Simulation summary

At the rev-vdW-DF2 level, an ordered monolayer of the carboxylic acid C19H38O2 (R-COOH → RCOO* + H*, R = octadecyl, H* on a surface anion) on clean (-111) surface of monoclinic HfO2 (4.58 molecules per nm², 2 per cell) (remark: this kind of calculation missed its lab check) shows a monolayer height, measured from the uncoated surface's highest atom to the molecules' highest atom with H omitted of 19.0 angstrom.
At the rev-vdW-DF2 level, an ordered monolayer of the thiol C4H10S (R-SH → RS* + ½ H2, R = butyl) on bare Cu(111) substrate (4.55 molecules per nm², 1 per cell) (remark: this kind of calculation missed its lab check; without the metal adatoms that real thiolates bind) shows a monolayer height, measured from the uncoated surface's highest atom to the molecules' highest atom with H omitted of 5.9 angstrom.
At the rev-vdW-DF2 level, an ordered monolayer of the thiol C12H10S (R-SH → RS* + ½ H2, R = biphenyl-4-yl) on bare Mo(110) substrate (4.77 molecules per nm², 2 per cell) (remark: this kind of calculation missed its lab check) shows a monolayer height, measured from the uncoated surface's highest atom to the molecules' highest atom with H omitted of 10.5 angstrom.
According to rev-vdW-DF2, an ordered monolayer of the phosphonic acid C2H7O3P (R-PO(OH)2 → RPO3H* + ½ H2, R = ethyl) on bare Ru(0001) substrate (4.54 molecules per nm², 2 per cell) (remark: this kind of calculation missed its lab check) has a monolayer height, measured from the uncoated surface's highest atom to the molecules' highest atom with H omitted of 5.0 angstrom.
According to rev-vdW-DF2, an ordered monolayer of the amine C12H27N (R-NH2 → RNH2*, R = dodecyl) on bare α-Al2O3(0001) (2.56 molecules per nm², 1 per cell) (remark: this kind of calculation missed its lab check) has a monolayer height, measured from the uncoated surface's highest atom to the molecules' highest atom with H omitted of 8.6 angstrom.
At the rev-vdW-DF2 level, an ordered monolayer of the phosphonic acid C4H11O3P (R-PO(OH)2 → RPO3* + H2, R = butyl) on bare Co(0001) (3.17 molecules per nm², 1 per cell) (remark: this kind of calculation missed its lab check) shows a monolayer height, measured from the uncoated surface's highest atom to the molecules' highest atom with H omitted of 4.9 angstrom.
At the rev-vdW-DF2 level, an ordered monolayer of the phosphonic acid C12H24F3O3P (R-PO(OH)2 → RPO3H* + H*, R = 12,12,12-trifluorododecyl, H* on a surface anion) on bare monoclinic WO3(001) (3.69 molecules per nm², 2 per cell) (remark: this kind of calculation missed its lab check; protons moved, so the layer isn't quite the equation's product) shows a monolayer height, measured from the uncoated surface's highest atom to the molecules' highest atom with H omitted of 12.6 angstrom.
At the rev-vdW-DF2 level, an ordered monolayer of the thiol C8H18S (R-SH → RS* + H*, R = octyl, H* on a surface anion) on bare rutile TiO2(110) (3.49 molecules per nm², 2 per cell) (remark: this kind of calculation missed its lab check; sensitive to the slab's thickness; protons moved, so the layer isn't quite the equation's product) shows a monolayer height, measured from the uncoated surface's highest atom to the molecules' highest atom with H omitted of 7.2 angstrom.